DFT results

molybdenum-containing Σ = 5 (001) twist boundary in face-centred cubic Ir, substitutional solute on the Ir site, 1.35 atoms nm⁻²
functional: PBEsol + spin-orbit coupling + Landauer transport
remark: the same calculation in r2SCAN missed its lab check on pure metals' clean boundaries; may not be converged
specific resistance added to the clean boundary's: 0.053 fΩ m²
specific resistance: 0.664 fΩ m²
mean electron reflection probability: 56.1 %
Landauer conductance per area: 0.8444 ×10¹⁵ S/m²

ZrSiO4 (I41/amd), La on Zr's site next to La on Zr's site, charge -1, spin 1/2, about Cs symmetry, nucleus: O with 1 Si at 1.61 Å, 1 Zr at 2.09 Å and 1 La at 2.49 Å, 4.53 Å from the atom with the most spin
functional: DD-PBE0 on HSE06 geometries
isotropic ¹⁷O hyperfine coupling a: -4.47 MHz
axial ¹⁷O hyperfine coupling b (A∥ = a + 2b): -8.41 MHz
quadrupole coupling eQVzz/h of ¹⁷O: -3.12 MHz
net spin on the atom (in its Voronoi cell): 0.047 electrons